Simulation summary

Crystal; Space group; Case; Method; Remark; Substitution energy [eV]
tetragonal Mg2NF; No. 141; phosphorus on the nitrogen site, substitution level 1/10; MACE-MPA-0 (machine-learned potential); -; 2.06
hexagonal Ti6MnIn2; No. 189; zinc on the indium site, substitution level 1/6; DFT (LDA); doubtful: it includes the strain energy of another functional's geometry; 0.47
rhombohedral Cd7Se3Te4; No. 160; sulfur on the tellurium site (site 1 of 4), substitution level 1/12; DFT-PBEsol; -; -0.50
HfZrCTe; P-3m1; Ti substituting for Hf, 1 in 8; BEEF-vdW; doubtful: it includes the strain energy of another functional's geometry; 0.35
LiTlPb2O6; R3; In substituting for Pb (site 2 of 2), 1 in 8; DFT-PBEsol; -; -0.09
tetragonal YRuIrB2; No. 119; nickel on the ruthenium site, substitution level 1/5; SevenNet-l3i5 (machine-learned potential); -; 0.12
Ti4GaC2Se; P-6m2; V substituting for Ti (site 2 of 2), 1 in 16; DFT-PBEsol; -; 0.57
cubic Ir3In7; No. 229; ruthenium on the iridium site, substitution level 1/12; r²SCAN+rVV10; doubtful: the k-mesh, or the interpolation on it, may be too coarse; 0.86